First-principles data

At the r2SCAN+rVV10 with HSE06 band edges level, P-3m1 SnSe2(0001) on I41/amd BaCu2O2(112) shows a valence offset (film less substrate) of -0.0558 eV and a conduction offset (film less substrate) of -1.37 eV.
At the r2SCAN+rVV10 with HSE06 band edges level, Sb2Te3(0001) on top of WSe2(0001) shows a valence offset (film less substrate) of 0.261 eV and a conduction offset (film less substrate) of -0.943 eV.
At the r2SCAN+rVV10 with HSE06 band edges level, Ca2Sn(100) on top of AlN(10-10) shows a valence offset (film less substrate) of 3.75 eV and a conduction offset (film less substrate) of -1.51 eV.
According to r2SCAN+rVV10 with HSE06 band edges, P-43m Cu3TaTe4(110) on F-43m InP(110) has a valence offset (film less substrate) of 0.622 eV and a conduction offset (film less substrate) of 0.873 eV.
At the r2SCAN+rVV10 with HSE06 band edges level, AlSb(100) on top of Ca4Al6O13(100) shows a valence offset (film less substrate) of 3.41 eV and a conduction offset (film less substrate) of -0.636 eV.
According to r2SCAN+rVV10 with HSE06 band edges, MgWO4(010) on top of SiO2(100) (P41212) has a valence offset (film less substrate) of -0.328 eV and a conduction offset (film less substrate) of -3.07 eV.
At the r2SCAN+rVV10 with HSE06 band edges level, P-1 CaGe2O5(010) on P4/nmm BiOF(001) shows a valence offset (film less substrate) of -0.814 eV and a conduction offset (film less substrate) of -0.347 eV.
According to r2SCAN+rVV10 with HSE06 band edges, R3m InSe(0001) on Cmcm Ta3N5(001) has a valence offset (film less substrate) of -0.618 eV and a conduction offset (film less substrate) of -1.73 eV.
According to r2SCAN+rVV10 with HSE06 band edges, SiSe2(100) on top of TiO2(100) (P42/mnm) has a valence offset (film less substrate) of 1.95 eV and a conduction offset (film less substrate) of 1.24 eV.
At the r2SCAN+rVV10 with HSE06 band edges level, Pnma Na2S5(110) on F-43m InP(110) shows a valence offset (film less substrate) of -0.488 eV and a conduction offset (film less substrate) of 0.910 eV.
At the r2SCAN+rVV10 with HSE06 band edges level, RbF(100) on top of CaS(100) shows a valence offset (film less substrate) of -4.61 eV and a conduction offset (film less substrate) of -0.265 eV.
At the r2SCAN+rVV10 with HSE06 band edges level, MgAl2Se4(0001) on top of RbTbS2(10-14), lattice match 2 (remark: 4f levels left out) shows a valence offset (film less substrate) of 0.0361 eV and a conduction offset (film less substrate) of -1.13 eV.